According to r²SCAN, Ni4Cu3Ga2 [P-3m1] has a Bader partial charge averaged over Ni sites of -0.18 e, a Bader partial charge averaged over Cu sites of 0.00 e and a Bader partial charge averaged over Ga sites of 0.37 e.